formula, space group, functional, remark, K_0 [GPa]
orthorhombic SnMoTe4 (tin molybdenum telluride), "Pmmn, orthorhombic", rVV10, -, 35
hexagonal TiTaAlN (titanium tantalum aluminum nitride), "P-6m2, hexagonal", PET-MAD-S 1.6 (machine-learned potential), -, 157
cubic ordered Sr3Sn0.5Ge0.5O, "Fm-3m, cubic", DFT-LDA, -, 55
monoclinic ordered In0.5Al0.25Ga0.25S0.25Se0.75, "Cm, monoclinic", rVV10, -, 30
AlMoPt6, P4/mmm, GGA-PBEsol, -, 270
monoclinic RbAgInF6 (rubidium silver indium fluoride), "C2, monoclinic", PET-MAD-S 1.6 (machine-learned potential), -, 26
monoclinic ordered LiAlS0.5Se1.5, "C2, monoclinic", rVV10+U, -, 42
tetragonal Ag5InGe (silver indium germanide), "P4/mmm, tetragonal", GGA-PBEsol, -, 97
tetragonal Ni-Au-Zn compound NiAu2Zn, "P4/mmm, tetragonal", HSE, -, 151
MgZr3Pt2AuAl2, Amm2, GGA-PBEsol, -, 146
monoclinic AlGa2P2Sb, "Cm, monoclinic", GGA-PBEsol, -, 72
CdCo3O4, R3m, PET-OMat-S (machine-learned potential), not the ground state, 114
orthorhombic Hf2Ta2C3N, "Pmmm, orthorhombic", PET-OMat-S (machine-learned potential), -, 271
tetragonal Rb4OCl2, "I4/mmm, tetragonal", GGA-PBEsol, -, 16
tetragonal MgCrO2 (magnesium chromium oxide), "P4/mmm, tetragonal", GGA-PBEsol, not the ground state, 144
tetragonal AgCdAsS4, "I-4, tetragonal", MACE-MPA-0 (machine-learned potential), -, 24
RhNi, P4/mmm, PET-OMAD-S (machine-learned potential), -, 257
orthorhombic ordered In0.5Ga0.5S, "Pmn21, orthorhombic", GGA-PBEsol, -, 36
monoclinic ordered ZnS0.4Se0.2Te0.4, "Cm, monoclinic", SevenNet-0 (machine-learned potential), -, 54
tetragonal Ba2AlTaO6 (barium aluminum tantalum oxide), "P4/mmm, tetragonal", GGA-PBEsol, -, 173
cubic W-Pt-Ga compound W6PtGa, "Pm-3, cubic", GGA-PBEsol, -, 300
tetragonal Fr2CsH3 (francium cesium hydride), "I4/mmm, tetragonal", LDA+SOC, -, 12
trigonal Ca2PbTe3 (calcium lead telluride), "P-3m1, trigonal", PET-OMAD-S (machine-learned potential), -, 37
TiCuGeSi, P4/nmm, HSE, -, 135